Calculated properties

CuSiO3 (space group Pmma), +0.5% biaxial strain in the (001) plane; RS-DDH (remark: not the ground state); net magnetic moment μ 0.20 μ_B/atom
Ga2AlB2Sb5 (space group Cm); B3LYP; calculated E_gap 1.21 eV
B2NAs (space group P-4m2), +1.6% uniaxial strain along [001]; GFN1-xTB (tight binding); calculated E_gap 2.12 eV
MgZn3Se4 (space group Amm2); r²SCAN; density 4.495 g/cm^3; mean nearest-neighbour distance 2.456 Å; lattice parameter a 4.082 Å; unit-cell edge length b 9.805 Å; cell length c 9.901 Å; average distance from Mg to its 4 nearest neighbors 2.545 Å